Simulation summary

According to r²SCAN, Na2BSO4F3 [P-1] (at 300 K) has a four-phonon scattering as a percentage of all scattering of heat-carrying phonons of 16 and a percentage contribution of tunneling to thermal conductivity of 31.
According to r²SCAN, MgZr3NiIr2Al2 [Amm2] has a zz component of the Ir electric-field-gradient tensor in its principal axis system of 37.8 ×10²¹ V/m², an Ir quadrupolar asymmetry parameter ηQ of 0.26, an absolute value of the nuclear quadrupole coupling constant of iridium of 745 MHz and a highest pure quadrupole resonance frequency of iridium of 377 MHz.